r2SCAN meta-GGA predicts that Ti2PbC (P63/mmc) has a rms displacement along one axis at 298 K (Ti) of 0.063 Å, a rms displacement along one axis at 298 K (Pb) of 0.073 Å and a rms displacement along one axis at 298 K (C) of 0.068 Å.
r2SCAN meta-GGA predicts that LaCuSeS (#14) (for T = 300 K) has a lattice thermal conductivity of 1.4 W/(m K), an isotopically pure lattice thermal conductivity of 1.4 W/(m K), a lattice thermal conductivity in 100 nm grains of 1.1 W/(m K), a lattice thermal diffusivity of 0.79 mm²/s, an isochoric heat capacity of 1.81 MJ/(m³ K) and a heat capacity weighted anharmonic linewidth percent of frequency of 5.1.
r2SCAN with spin–orbit coupling predicts that electrons in Ba2LaTaO6 (#12) has a Seebeck coefficient at 300 K (doping 1e+18 per cm³) of -590 μV/K, a Seebeck coefficient at 300 K (doping 1e+19 per cm³) of -392 μV/K, a Seebeck coefficient at 300 K (doping 1e+20 per cm³) of -200 μV/K and a Seebeck coefficient at 300 K (doping 1e+21 per cm³) of -73 μV/K.
r2SCAN and r2SCAN+rVV10 gives 6H-CdI2 (P3m1) a largest Pockels coefficient of 0.49 pm/V, a largest n3r of 4.98 pm/V and a largest n3r over the permittivity along the field of 0.67 pm/V.